Task: estimate the r2SCAN+rVV10 result for a (10-14)-oriented Bi4GeSe7 surface (space group P-3m1).
Answer: surface energy 0.4 J/m²

Q: What does r2SCAN+rVV10 give for a (120)-oriented Ga2ZnGeN4 surface (space group Pmn2_1)?
A: The surface energy is 2.1 J/m².

Task: estimate the r²SCAN result for a (111)-oriented SnO2 surface (space group Fdd2).
Answer: surface energy 0.2 J/m²

Task: estimate the r2SCAN+rVV10 result for a (111)-oriented ZrSc3O surface (space group P4/mmm).
Answer: surface energy 1.4 J/m²

Task: estimate the r²SCAN result for the (01-12) surface of Ta4MoC4 (space group P3m1).
Answer: surface energy 2.3 J/m²

Q: What does r2SCAN+rVV10 give for a (10-1)-oriented Sc3LaTe6 surface (space group P2_1/m)?
A: The surface energy is 0.6 J/m².

Task: estimate the r²SCAN result for a (011)-oriented Zn3Sr2O5 surface (space group Immm).
Answer: surface energy 1.0 J/m²

Q: What does r2SCAN+rVV10 give for a (101)-oriented PdLa2Se3 surface (space group Pnma)?
A: The surface energy is 0.7 J/m².

Q: What does PBEsol give for a (21-30)-oriented SnHfSc surface (space group P6_3/mmc)?
A: The surface energy is 1.4 J/m².

Q: What does r2SCAN+rVV10 give for a (118)-oriented Ag2BaTlTe4 surface (space group I4mm)?
A: The surface energy is 0.5 J/m².

Task: estimate the r²SCAN result for a (100)-oriented orthorhombic Ag8GeS6 surface.
Answer: surface energy 0.3 J/m²

Q: What does r2SCAN+U give for a (11-1)-oriented CrCaBaF7 surface (space group P2_1/c)?
A: The surface energy is 0.5 J/m².

Q: What does r²SCAN give for a (001)-oriented Ge7Si25 surface (space group P1) (remark: may be polar)?
A: The surface energy is 1.4 J/m².

Task: estimate the r²SCAN result for a (110)-oriented Fe6SiB2 surface (space group Immm).
Answer: surface energy 2.3 J/m²

Task: estimate the r²SCAN result for a (100)-oriented GaOF surface (space group P4_12_12).
Answer: surface energy 0.9 J/m²

Task: estimate the r²SCAN result for a (20-1)-oriented Au2Y5 surface (space group C2/c).
Answer: surface energy 1.1 J/m²